First-principles data

We ran r2SCAN ΔSCF on r2SCAN+rVV10 geometries on a surface Al atom (bonded to 3 O, and to C of the adsorbate; 0.6 Å above the adsorbate-free surface's top heavy atom; one of 2 alike) beside reacted AlEt3 (split into C2H5Al (on O) and 2 × C2H5 (on Al)) on bare α-Al2O3(0001) (coverage 0.73 per nm²) (remark: its lab check passed, but had no case like this; other products may be lower) and found that its Al 2p3/2 chemical shift referenced to the substrate's own Al 2p3/2 line is -1.24 eV, its initial-state component of the Al 2p3/2 binding energy shift with respect to the substrate line is -1.46 eV and its final-state component of the Al 2p3/2 CLS (referenced to the substrate line) is 0.22 eV.